compound, symmetry, case, functional, remark, result
At₂Cd, -, free-standing 2D crystal, HSE06, -, ionization energy 6.41 eV
disodium tetraselenide, I4̄2d, "Sr_Na center (site 1 of 2), 1 of 16 replaced", r²SCAN, -, ΔE_sub -1.58 eV
elemental iron(111) surface, Fm3̄m, 7.9 Å thick, r²SCAN, doubtful, net magnetization 2.92 μ_B/atom
stannite Cu₂GeHgS₄, -, "Co_Ge center, 1 of 5 replaced", PBEsol, -, total spin magnetic moment of the cell 1 μ_B; largest single-site spin moment (m_max) 0.920 μ_B